Crystal  Symmetry  Theory  Remark  Average Fermi velocity [10⁵ m/s]
Zn  Fmmm  DFT (PBEsol)  doubtful  15.38